Computed values

An O atom (bonded to 3 Ga; 2.89 Å from the defect) at an O vacancy holding two H (charge +2; as one H on metal and a hydroxyl; the missing O was bonded to 2 Ga and 1 Zn; nearest metals Ga at 1.8 Å, Ga at 1.9 Å, Zn at 2.6 Å, Ga at 2.9 Å and Ga at 3.7 Å) in amorphous In-Ga-Zn-O (In:Ga:Zn = 1:4:1) was studied in DFT (r2SCAN) (remark: such values missed their lab check; a learned potential made the glass), where its quadrupole coupling C_Q of ¹⁷O equals 6.26 MHz and its field-gradient asymmetry η equals 0.03.
Within DFT (r2SCAN), H_i at the As core of the perfect 60° dislocation in GaAs (space group F-43m, cubic) (Burgers vector 1/2⟨110⟩, line along ⟨110⟩, glide plane (111), core structure: glide set, with a 5/7 ring and a single period, one defect per 16.0 Å of line) is found to have a distance from H to its nearest atom (in the bulk, charge +1) of 1.54 Å and a Löwdin charge of H (in the bulk, charge +1) of -0.03 e.
One impact of a neutral 25 eV Xe atom on F-Si(100)(2×1) with one Si-F bond on each dimer atom (normal-incidence trajectory, lateral offset 1.31 Å from Si (2.5 Å below top) and 0.63 Å from Si (3.9 Å below top), T = 0 K) was studied in DFT (r2SCAN) (remark: not checked against measurements; a longer run might end differently; one trajectory, not a mean), where its lasting energy change (of the relaxed slab holding the Xe and whatever left it, at rest, over the untouched slab and the free projectile) equals 10.96 eV.
Within HSE06 on r2SCAN geometries, a Ga atom (bonded to 4 O; 2.80 Å from the defect) at interstitial H (charge -1; as a hydroxyl; nearest metals Ga at 2.3 Å, Zn at 2.5 Å, Ga at 2.5 Å, Ga at 2.8 Å and Zn at 3.0 Å) in amorphous In-Ga-Zn oxide (In:Ga:Zn = 1:1:2) (remark: such values missed their lab check; a learned potential made the glass; metals trap two of the electrons, and in HSE06 such forms are almost never as stable as charge +1; includes a lasting rearrangement of the glass) is found to have a quadrupole coupling C_Q of ⁷¹Ga of -13.6 MHz.
Within self-consistent HSE06 on r2SCAN+rVV10 geometries, ferroelectric t-BaTiO3(001) (P4mm) between (001)-oriented palladium plates with no voltage across them (17-cation-plane film with BaO termination, fcc Pd electrodes coherently strained to the film, sharp interfaces, single domain) (remark: the same calculation in HSE06 missed its lab check; a hybrid is unreliable in the metal) is found to have an electron barrier (interface that the polarization points away from) of 1.72 eV, an electron barrier (interface that the polarization points toward) of 1.43 eV, a hole barrier (interface that the polarization points away from) of 1.60 eV and a hole barrier (interface that the polarization points toward) of 1.89 eV.
interstitial H near the HfO2/GaAs(001) interface, the GaAs being Ga-terminated (5.4 Å into the GaAs from interface 2, the lower cation-terminated (001) face of GaAs against HfO2, bonded to 1 As + 1 Ga at charge +1, bonded to 1 Ga at charge -1) was studied in HISS (remark: one site in one model; its depth differs with its charge; the same calculation in HSE06 missed its lab check), where its effective correlation energy U (charge 0) equals -0.68 eV.
The band of the antisymmetric Pt-O stretch of O bonded to three Pt (2 modes per cell) at the reacting site after the step MoO2Cl2 → MoOCl2* + O* on uncovered (111) face of platinum (1.1 nm² surface cell) was studied in r2SCAN+rVV10 (remark: the product may have lower forms), where its mean length of the stretching bonds equals 2.035 Å and its Cartesian force constant between the bond's two atoms (along the bond) equals 8.1 eV/Å².
interstitial O near the interface of SiO2 on Si3N4 (1.5 Å into the amorphous Si3N4 from interface 2, bonded to 3 Si at charge +2, bonded to 2 Si at charge -2) was studied in HISS (remark: one site in one model; the defect moves or rebonds away from this site; its depth differs with its charge; the same calculation in HSE06 missed its lab check), where its effective correlation energy U (charge -1) equals -1.27 eV.